Computed values

orthorhombic cobalt nickel silicide CoNi₃Si₈ (space group Cmmm), under uniaxial strain of -1.5% in the [001] direction; GGA-PBE; cell length a: 7.647 Å; cell length b: 10.89 Å; lattice parameter c: 3.775 Å; mass per unit volume: 4.858 g cm⁻³; mean NN distance: 2.321 Å; shortest bond length from Si to its first coordination sphere: 2.311 Å
trigonal As2 Ga2 In1 Sb1 (space group P3m1); PET-OMAD-S (machine-learned potential); formation enthalpy: -0.15 eV per atom
HfZrNi2Sn2 (space group R3m), +2% uniaxial strain along [0001]; LDA; CBM effective mass: 0.52 m0
Mg2PtPb (space group P63/mmc), at 0.5 GPa; WC; V/N: 20.7 Å^3/atom